DFT results

bare monoclinic ZrO2(-111), Cl atom (bonded to 2 Zr of the surface) of reacted GeCl4 (split into Cl3Ge (on O and Zr) and Cl (on Zr)), coverage 0.75 per nm² by r²SCAN+rVV10 (remark: other products may be lower) → shortest Cl–Zr bond length to the surface 2.63 Å, Cl-Zr bond length to surface (max) 2.99 Å, vertical offset Δz from the highest non-H atom of the pre-adsorption surface 0.9 Å